Computed values

* Ta$_2$CuTe$_4$ (Pm, No. 6): DFT (r2SCAN) calculated band gap 0.00 eV